Computed values

wurtzite GaN (P63mc), interstitial Mo, charge +2, spin 1, about Cs symmetry, nucleus: Ga with 4 N at 1.94 to 1.96 Å, 3.68 Å from the atom with the most spin, mean of 2 alike by DD-PBE0 on HSE06 geometries → C_Q(⁶⁹Ga) 6.56 MHz, spin-up minus spin-down electron count in the atom's Voronoi cell 0.007 electrons